DFT results

HSE predicts that a neutral Zn vacancy (VZn) in Ca$_{3}$Ag$_{2}$Zn$_{2}$P$_{4}$ (space group P-3m1, no. 164) (supercell size: 33 atoms) has a density of states within about 0.4 eV of the Fermi level of 0.196 states/eV per atom.
GGA-PBEsol predicts that Pd at the Au position (PdAu) in δ-AuSn (1 out of 16) has a density of states within about 0.4 eV of the Fermi level of 0.339 states/eV per atom.
PET-MAD-S 1.6 (machine-learned potential) predicts that TlInF$_{3}$ (space group C2/m, no. 12) has a lowest optical phonon at the zone centre (negative if imaginary) of 43.90 cm⁻¹.
GGA-PBEsol predicts that Bi substituting for Pb (next to 4 S and 2 Se) in PbSnSSe (space group P2/m) (1 in 8) (remark: doubtful) has a substitution energy of 0.73 eV.